First-principles data

hydroxylated anatase TiO2(001), OH_t density = 4.7 nm⁻² (t = terminal), reaction O-H* + O-Ti(OMe)3* → (O)2Ti(OMe)2* + MeOH (later ligand exchange; following O-H* + Ti(OMe)4 → O-Ti(OMe)3* + MeOH; the grafted Ti is bonded to one O and one OH of the surface), lateral cell area of 1.28 nm²
functional: r²SCAN+rVV10
R(H-O) in the transition-state geometry, new bond: 1.20 angstrom
R(Ti-O) in the transition-state geometry, new bond: 2.29 angstrom
transition-state interatomic distance of the O–H bond broken in the reaction: 1.18 angstrom
transition-state interatomic distance of the Ti–O bond broken in the reaction: 2.00 angstrom
minimum possible magnitude of the imaginary frequency at the saddle point: 340 cm-1